Computed values

With transition-state theory on optB88-vdW//r2SCAN+rVV10, we obtain for MoO2Cl2 adsorbed on a full inhibitor layer of CF3C2H4SH (bound by CF3C2H4SH → C3H4SF3* + ½ H2; 5.6 per nm²) on clean (100)-oriented TiN surface (A = 1.78 nm², P = 10 Pa) (remark: not checked against measurements; its electronic state is in doubt; with estimated vibrations) a log10 of the equilibrium fractional coverage by the intact molecule at 400 °C, ignoring reactions of -10.7. Calculations on dicarbonyl(cyclopentadienyl)cobalt adsorbed on a full inhibitor layer of bis(dimethylamino)dimethylsilane (bound by SiMe2(NMe2)2 + H* → SiC4H12N* + C2H7N; 2.1 per nm²), less one molecule per cell, on a-SiO2 slab with 4.1 surface OH per nm² (cell footprint 1.45 nm²) with r2SCAN+rVV10 (remark: not checked against measurements; one patch of a glass that a learned potential made; the reference layer relaxed to a lower form; the slab has a lower form) yield a non-dissociative adsorption energy (negative if bound) of -0.67 eV.